Q: What does r2SCAN+rVV10 give for the reaction MoOCl4 → MoOCl3* + Cl* on clean Mo(110) (cell footprint 1.12 nm²) (remark: not checked against measurements)?
A: The adsorbed-product state energy with respect to the isolated reactants is -7.10 eV.

Q: What does RPBE//rev-vdW-DF2 give for the reaction Ru(C2H4)Cl3* → RuCl3* + C2H4* on Ru(0001) (remark: this method puts whole depositions too far uphill)?
A: The reaction energy relative to isolated adsorbed species, without coadsorbate interactions is 0.20 eV.